{"formula": "RbTi5O8", "sg": "No. 12", "xc": "r²SCAN", "formation energy from the elements [eV per atom]": -2.99}